{"compound": "Sn segregant at the N-terminated Mo(110)/TiN(111) coincidence interface", "system": "substitution at the most open Mo site, coverage one solute per 0.98 nm², 14 and 13 surface cells matched, relative rotation 0.8°, TiN strained 0.2% and -2.7%", "method": "r2SCAN", "remark": "not checked against measurements; an idealized interface, with no sites tried inside the TiN", "solute binding energy relative to a substitutional site in bulk Mo, negative if bound [eV]": -0.35}
{"compound": "gallium zinc oxide (amorphous, 1 Ga per 1 Zn)", "system": "Zn atom (bonded to 5 O; 3.28 Å from the defect) at interstitial H (charge -1; as H on metal; nearest metals Ga at 1.6 Å, Ga at 2.5 Å, Zn at 2.7 Å, Ga at 2.8 Å and Zn at 3.0 Å)", "method": "r2SCAN", "remark": "not checked against measurements; a learned potential made the glass; usually not the lowest form at this charge; includes a lasting rearrangement of the glass; without the cell's charged background, about 0.2 eV higher per unit of positive charge; with the core hole its sign may differ", "Zn 1s binding energy shift in the initial-state approximation, relative to the Zn mean in the pristine film [eV]": -0.01, "initial-state Zn 1s core-level binding energy shift relative to the same atom in the defect-free structure [eV]": 0.03}
{"compound": "monoclinic zirconium(IV) oxide", "space_group": "P2_1/c, no. 14", "system": "pair made of a substitutional yttrium impurity at the zirconium site and a substitutional carbon impurity at the oxygen site, charge +2, spin 1/2, on the O site with 3 Zr at a mean 2.09 Å, about C1 symmetry, nucleus: O with 1 C at 1.40 Å and 3 Zr at 2.24 to 2.57 Å, 1.4 Å from the atom with the most spin", "method": "DD-PBE0 on HSE06 geometries", "isotropic ¹⁷O hyperfine constant A_iso [MHz]": -8.13, "axial component of the ¹⁷O hyperfine tensor, (A∥ − A_iso)/2 [MHz]": -13.7, "C_Q(¹⁷O) [MHz]": -7.51, "atomic spin population (Voronoi partitioning) [electrons]": 0.087}
{"compound": "gaseous NbCl4", "system": "name: niobium tetrachloride", "method": "G0W0@ωB97X-D3(BJ)//ωB97X-D3(BJ)", "remark": "not checked against measurements", "E_B of occupied level 1 (numbered from the HOMO, degenerate levels grouped) [eV]": 8.2, "E_B of occupied level 2 (numbered from the HOMO, degenerate levels grouped) [eV]": 12.1, "E_B of occupied level 3 (numbered from the HOMO, degenerate levels grouped) [eV]": 12.8, "E_B of occupied level 4 (numbered from the HOMO, degenerate levels grouped) [eV]": 13.0, "E_B of occupied level 5 (numbered from the HOMO, degenerate levels grouped) [eV]": 13.5, "E_B of occupied level 6 (numbered from the HOMO, degenerate levels grouped) [eV]": 13.7}
{"compound": "non-crystalline InGaZnO4 formed by cooling at 3 kelvin per picosecond", "system": "O atom (bonded to 1 In and 2 Ga at 1.83 to 2.31 Å), non-defective cell, melt-quench realization 6", "method": "r2SCAN", "remark": "such values missed their lab check; a learned potential made the glass; the sign means little, as η is near 1", "¹⁷O quadrupolar coupling constant C_Q [MHz]": -4.15, "electric-field-gradient (EFG) asymmetry η": 0.91}
{"compound": "amorphous In-Ga-Zn oxide (In:Ga:Zn = 2:3:1)", "system": "O atom (bonded to 2 Ga and 1 Zn at 1.80 to 1.93 Å), defect-free, quenched sample 5", "method": "r2SCAN", "remark": "such values missed their lab check; a learned potential made the glass", "¹⁷O quadrupolar coupling constant C_Q [MHz]": 5.30, "electric-field-gradient (EFG) asymmetry η": 0.42}
{"compound": "amorphous SiO2 with a monoclinic HfO2(001) overlayer", "system": "O atom (bonded to 2 Hf at 1.91 to 1.95 Å with an angle of 141°; 5.1 Å from the defect's centre; 1.0 Å into the monoclinic HfO2 from the interface) at interstitial H (charge -1; 4.2 Å into the monoclinic HfO2 from the interface) in a stack", "method": "HSE06 ΔSCF", "remark": "atoms' shifts narrowly missed their lab check; one small model of the interface", "O 1s CLS vs. the average BE in the defect-free m-HfO2 interior [eV]": -0.76}
{"compound": "Ti diffusion along the Σ13 (510)[001] symmetric tilt grain boundary in bcc Mo", "method": "RPBE", "remark": "the same calculation in r2SCAN missed its lab check", "activation energy Q for diffusion parallel to [001], incl. any defect formation [eV]": 2.77, "activation energy Q for diffusion parallel to [1-50], incl. any defect formation [eV]": 4.18, "minimum activation energy over directions, referenced to bulk diffusion [eV]": -1.32, "minimum Q_gb plus segregation energy, relative to lattice diffusion [eV]": -1.45}
{"compound": "gas-phase silylation TS for SiF4 + SiH2Cl2 → SiHCl2SiF3 + HF", "system": "reaction path with spin multiplicity 1", "method": "ωB97X-D3(BJ)", "distance between the Si and F atoms of the bond being broken [Å]": 1.87, "Si–F Mayer BO (bond being broken)": 0.61, "distance between the H and Si atoms of the bond being broken [Å]": 1.86, "H–Si Mayer BO (bond being broken)": 0.31, "forming-bond distance r(Si–Si) [Å]": 2.56, "Mayer bond order for the newly forming silicon–silicon bond": 0.59}
{"compound": "GaAs (gallium monoarsenide)", "system": "pair made of a substitutional nitrogen impurity at the arsenic site and antisite gallium on the arsenic sublattice, ground-state structure at each charge state q", "method": "HSE06", "hydrostatic strain-induced shift in formation energy for charge state q = -2 at ΔV/V = -1.5%, with E_F at the valence band maximum [meV]": -162, "hydrostatic strain-induced shift in formation energy for charge state q = -2 at ΔV/V = +1.5%, with E_F at the valence band maximum [meV]": 149, "E_f(ε) − E_f(0) for charge state q = -2 with E_F at the VBM, biaxial strain ε = -2% in the (001) plane, most favorable orientation [meV]": -446, "E_f(ε) − E_f(0) for charge state q = -2 with E_F at the VBM, biaxial strain ε = +2% in the (001) plane, most favorable orientation [meV]": -74, "ΔE_form (-1% strain, uniaxial stress ∥ [110], q = -2, E_F at VBM, most stable orientation) [meV]": -189, "ΔE_form (+1% strain, uniaxial stress ∥ [110], q = -2, E_F at VBM, most stable orientation) [meV]": -21}
{"compound": "RuF5 adsorbed on Al-terminated RuAl(100) precovered with 14.9 Al per nm²", "system": "1.07 nm² cell", "method": "r²SCAN+rVV10//rev-vdW-DF2", "remark": "the same calculation in rev-vdW-DF2 missed its lab check on clean surfaces; the surface itself rearranges; it may split as it lands; the layer is metastable", "surface binding energy of the adsorbate, E_b (negative if bound) [eV]": -7.96, "adsorption energy difference from the bare surface (positive if weaker) [eV]": 1.25}
{"compound": "am-Ga2O3", "system": "Ga atom (bonded to 4 O at 1.83 to 1.85 Å), non-defective cell, melt-quench realization 6", "method": "r2SCAN", "remark": "such values missed their lab check; a learned potential made the glass; the sign means little, as η is near 1", "⁷¹Ga C_Q [MHz]": -13.8, "electric-field-gradient (EFG) asymmetry η": 0.91}
{"compound": "dissociation of adsorbed HI into adsorbed H and I on Ir(111) with 7.8 preadsorbed CO per nm²", "system": "lateral cell area: 1.03 nm²", "method": "rev-vdW-DF2", "remark": "this method missed its lab check on clean surfaces' barriers; the layer rearranges into a higher form than its reference, and a lower one may exist; an adsorbed state may be short-lived; the saddle is mainly another motion than the bond's breaking", "E_a from the adsorbed reactant [eV]": 0.05}
{"compound": "the aqueous cleavage of the Si-N bond of Si(SiH3)2(NH2)-NHSiH3 (a cluster model of silicon-rich nitride) by OH⁻", "system": "3 further explicit waters, etchant at 1 mol/L, associative path", "method": "ωB97M-V/C-PCM//B3LYP-D4", "remark": "this method missed its lab check; the change with temperature is unreliable; ωB97M-V's Si-N barriers are far below those from measured etch rates", "per-bond log10 TST rate (rate in s⁻¹) for 1 M etchant at T = 80 °C": 4.0}
{"compound": "amorphous SiO2 surface model (OH coverage = 4.1 nm⁻²)", "system": "band of the Si-O stretch of OH bonded to Si (the lower in wavenumber of 2 such; one mode per cell) at the reacting site before the step O-H* + O-SiCl3* → (O)2SiCl2* + HCl (earlier: SiCl4 binds at O-H and loses Cl as HCl), A_cell = 1.5 nm²", "method": "r²SCAN+rVV10", "remark": "such values missed their lab check in r2SCAN+rVV10; one small patch, and a learned potential made the glass", "vibrational frequency in the harmonic approximation [cm^-1]": 936, "harmonic frequency with H replaced by D [cm^-1]": 927}
{"compound": "otherwise clean Ge(001)-2×1 with an in-plane strain of −1.5%", "system": "reaction GeH3* → GeH2* + H* (decomposition of an adsorbed fragment; the group's H moves to a surface Ge atom that is three or more bonds from its site) at the two atoms of one dimer (Ge-GeH3 and Ge-H), lateral cell area of 2.48 nm²", "method": "transition-state theory on RPBE//r²SCAN+rVV10", "remark": "r2SCAN+rVV10 missed its lab check on barriers; a lower path may exist", "log10 k (k in s⁻¹) at 300 °C": 1.4, "log10 k (k in s⁻¹) at 400 °C": 3.0, "log10 k (k in s⁻¹) at 500 °C": 4.2}
{"compound": "F on O's site in amorphous In-Ga-Zn oxide (In:Ga:Zn = 2:2:1)", "system": "at an O site originally bonded to In at 2.05 Å, In at 2.07 Å, In at 2.14 Å, Fermi level at the conduction band minimum, against ½F2 and ½O2", "method": "DD-PBE0", "remark": "a learned potential made the glass; not checked against measurements; one site in one model", "defect formation energy E^f[X^q] for q = +1 [eV]": -0.76}
{"compound": "Al2O3(1-102) (α phase, clean surface)", "system": "etch step (*Cl)2(*O)2AlCl → the surface without it + AlCl3(g) (AlCl3 leaving; once the site has reacted with 3 HCl), 1.22 nm² slab model", "method": "r²SCAN+rVV10", "remark": "other bonds change too", "ZPE correction to ΔE to the separated products [eV]": -0.02}
{"compound": "Ta5N6", "space_group": "P63/mcm", "system": "Au on Ta's site, the lowest of the inequivalent sites", "method": "optB86b-vdW on r²SCAN geometries", "remark": "not checked against measurements", "dissolution energy of Au with elemental bulk Au and Ta as reference states [eV]": 5.59}
{"compound": "Co-doped wurtzite ZnO with Co on 25% of cation sites", "system": "cell and ions relaxed to zero stress, single Zn36Co12O48 SQS cell", "method": "HSE06", "remark": "this method missed its lab check; an electronic state is unsure", "calculated band gap E_g (counting any defect levels) [eV]": 1.91}
{"compound": "indium gallium oxide (amorphous, 1 In per 2 Ga)", "system": "O atom (bonded to 1 In and 2 Ga; 3.10 Å from the defect) at an O vacancy (charge +2; the missing O was bonded to 3 Ga; nearest metals Ga at 1.8 Å, Ga at 2.1 Å, Ga at 2.8 Å, In at 3.1 Å and Ga at 3.5 Å)", "method": "r2SCAN", "remark": "such values missed their lab check; a learned potential made the glass", "¹⁷O quadrupolar coupling constant C_Q [MHz]": 5.82, "electric-field-gradient (EFG) asymmetry η": 0.25}
{"compound": "the reaction cyclo[C(CH3)CH2CH2CH2CH]* → cyclo[C(CH3)CH2CH2CHCH]* + H* on Hf/N-terminated HfN(100)", "method": "RPBE//rev-vdW-DF2", "transition-state energy referenced to the vapour-phase reactant [eV]": 1.08}
{"compound": "oxidation of Si(OH)2F-CH2SiH3 at the Si-C bond by CH₃CO₃H in water (a cluster model of SiC or SiCO)", "system": "extra explicit H2O: 3, etchant: 1 mol/L, reaction type: multistep oxidation", "method": "B3LYP-D4/C-PCM", "remark": "this method missed its lab check", "ΔG(lower → upper point) at T = 25 °C using the barrier-determining pair from ωB97M-V [kJ/mol]": 121.4}
{"compound": "amorphous Ru72B28 with one added Pt atom", "system": "initially placed in the largest voids and relaxed, averaged over sites", "method": "RPBE on r²SCAN geometries", "remark": "not checked against measurements; a learned potential made the glass; other atoms move most in some hops", "solution energy at the transition state of the lowest-barrier hop (bulk Pt reference) [eV]": 2.47}
{"compound": "diffusion of the pair of substitutional Al and a vacancy on Ti sites along the (011) twin boundary in C54 TiSi2", "system": "cell setting with a < b < c", "method": "RPBE", "remark": "not checked against measurements", "migration barrier along [01-1] [eV]": 2.76}
{"compound": "diffusion of the N vacancy along the Σ7 (321)[-111] symmetric tilt grain boundary in rock-salt TiN", "method": "r2SCAN", "remark": "not checked against measurements", "defect formation energy at the boundary minus that of the same defect in bulk TiN [eV]": -0.39}
{"compound": "WC", "space_group": "P-6m2", "system": "free-standing 1.28 nm thick (0001) film, 9 atomic layers, both faces W-terminated, with 6.8 O atoms/nm² adsorbed in an ordered layer on the top face", "method": "PBEsol on rescaled r²SCAN geometries", "remark": "not checked against measurements", "[E(slab + n O) − E(slab) − (n/2) E(O2)]/n without ZPE [eV]": -4.82}
{"compound": "rhombohedral LaAlO3", "space_group": "R-3c", "system": "Zn on Al's site, in its lowest form at each charge", "method": "HSE06", "remark": "not checked against measurements", "(+1/0) level relative to the valence band maximum [eV]": 0.38}
{"compound": "an extra Mg atom in amorphous W50Si20N30", "system": "relaxed from the largest voids, mean over sites", "method": "RPBE on r²SCAN geometries", "remark": "not checked against measurements; a learned potential made the glass; the glass settled further at some sites", "solution energy with respect to elemental bulk Mg [eV]": -0.18}
{"compound": "Cd-substituted GaAlAs2 (P-4m2, 6.25% of Ga atoms replaced, dopant density 6.8×10²⁰ cm⁻³)", "system": "chemically ordered alloy, ordered neutral dopants, lattice constants fixed at pristine r2SCAN values, dopant site symmetry -42m", "method": "r2SCAN", "remark": "not checked against measurements", "⟨d_NN⟩ around Cd [Å]": 2.591, "Cd offset from the regular lattice position [Å]": 0.00, "mean nearest-neighbour distance at the substitution site in the pristine host [Å]": 2.460}
{"compound": "gas-phase insertion WH2Cp2 + SiF2 → WH(SiHF2)Cp2", "method": "PW6B95-D3(BJ)//ωB97X-D3(BJ)", "remark": "the same calculation in ωB97M-V missed its lab check on transition metals' reaction enthalpies", "reaction enthalpy ΔH_r (298 K) [kJ/mol]": -196.3}
{"compound": "inward diffusion of H at the Si-terminated (011) facet of MnP-type RhSi", "system": "axes b < a < c, the most weakly bound atom of an adsorbed layer of 10.1 H atoms/nm² (8 per cell), with the others left on the surface, from its most stable site on the surface to that up to 2.15 Å deep, no tunneling", "method": "rev-vdW-DF2 + harmonic transition-state theory", "remark": "not checked against measurements", "log₁₀[k(200 °C)/s⁻¹]": 1.5, "log₁₀[k(300 °C)/s⁻¹]": 3.5, "log₁₀[k(400 °C)/s⁻¹]": 4.9}